Simulation summary

HSE predicts that AgGaSeSO8 (space group C2/m) (C2/m order with 100% unlike pairs) has a median energy of optical transitions of 12.28 eV. GGA-PBEsol gives PbTiAs2O8 (space group C2/m, monoclinic) (constrained to the BaTiAs2O8 lattice) a median energy of optical transitions of 6.193 eV. r²SCAN predicts that Cs2TlRhF6 (space group Fm-3m, cubic) has a median energy of optical transitions of 8.483 eV. r²SCAN gives La7YO12 (space group Pm, monoclinic) (at a pressure of 6 GPa) a median energy of optical transitions of 8.961 eV. GGA-PBEsol predicts that LiBa4Bi3O12 (space group Im-3m, cubic) has a median energy of optical transitions of 6.129 eV. TASK gives Rb2Au6SnSi (space group R3m, rhombohedral) a median energy of optical transitions of 1.709 eV. r²SCAN gives CaPbC2O6 (space group R-3, rhombohedral) a median energy of optical transitions of 8.291 eV. r²SCAN-L gives BaZn2As2 (space group P-3m1, trigonal) a median energy of optical transitions of 3.310 eV. BEEF-vdW predicts that tetragonal InTe (space group I4/mcm) (+2.4% uniaxial strain along [001], other dimensions held) has a median energy of optical transitions of 2.762 eV, an E(ε) − E(0) of 2.904 meV atom⁻¹ and a σ_uniaxial (tensile > 0) of 1.093 GPa. HSE06+BSE predicts that AgRbK2Cl4 (space group P2/m, monoclinic) has a median energy of optical transitions of 8.196 eV. EV93 gives ilmenite-type CuVO3 (space group R-3, rhombohedral) a median energy of optical transitions of 1.748 eV. GAM gives Pb3HgSe2Te2 (space group Amm2, orthorhombic) a median energy of optical transitions of 2.413 eV. GW (G0W0@r²SCAN) gives AgGaSO (space group P1, triclinic) (P1 configuration, 60% heteroatomic pairs) (remark: doubtful: a label or description may not fit the structure that was computed) a median energy of optical transitions of 7.431 eV. r²SCAN gives La3Cu3Sb4 (space group I-43d, cubic) (biaxially strained by +1.5% in the (110) plane) a median energy of optical transitions of 2.374 eV, an E(ε) − E(0) of 4.900 meV atom⁻¹ and a direction-averaged in-plane stress σip (positive for tension) of 2.194 GPa. r²SCAN predicts that Pb2Cd3SnSe6 (space group P3m1) has a median energy of optical transitions of 2.921 eV. GGA-PBEsol gives RbCuC2 (space group P4/mmm, tetragonal) a median energy of optical transitions of 4.126 eV. GGA-PBEsol gives Sc3AlO6 (space group R3) a median energy of optical transitions of 8.082 eV. LDA gives Mg2Zn2SSe3 (space group P-421m, tetragonal) a median energy of optical transitions of 5.733 eV. r²SCAN+D3(BJ) gives ordered Hf0.5Zr0.5Se3 (space group Pm, monoclinic) a median energy of optical transitions of 4.354 eV. r²SCAN gives Cs2CdSbH (space group P21/m) a median energy of optical transitions of 3.549 eV. GGA-PBEsol gives K2FeFCl4 (space group P4/mmm, tetragonal) (remark: not the ground state; doubtful: two programs disagree under PBEsol) a median energy of optical transitions of 8.409 eV. rev-vdW-DF2 predicts that SbOI (space group P4/nmm) has a median energy of optical transitions of 3.997 eV. WC gives cinnabar-type HgTe a median energy of optical transitions of 2.613 eV. r²SCAN gives Ca4HfPtO8 (space group P2/m, monoclinic) (biaxially strained by -3% in the (010) plane) a median energy of optical transitions of 8.287 eV, an E(ε) − E(0) of 21.62 meV atom⁻¹ and a direction-averaged in-plane stress σip (positive for tension) of -8.967 GPa. r²SCAN-L gives ZrSe3 (space group P21/m, monoclinic) ((001)-plane biaxial strain: +3%, cell clamped out of plane) a median energy of optical transitions of 4.146 eV. evGW0@r²SCAN gives AgInTe2 (space group P21, monoclinic) a median energy of optical transitions of 3.621 eV. r²SCAN gives CaHfPb2O6 (space group F-43m, cubic) a median energy of optical transitions of 6.798 eV. Hartree-Fock gives ZnTe (space group P42/mnm, tetragonal) ([110]–[001] shear strain: +3%) a median energy of optical transitions of 11.51 eV. HSE06+BSE predicts that Na2AlH5 (space group P4/mmm) (+3.6% biaxial strain in the (110) plane) has a median energy of optical transitions of 5.337 eV. r²SCAN predicts that PbSe (space group I-43m) has a median energy of optical transitions of 4.859 eV. r²SCAN gives Cd3S2Se (space group P63mc, hexagonal) (at a pressure of 2 GPa) a median energy of optical transitions of 6.003 eV. TASK gives SrTaNO2 (space group Pmc21, orthorhombic) (-2% axial strain in the [010] direction) a median energy of optical transitions of 7.585 eV.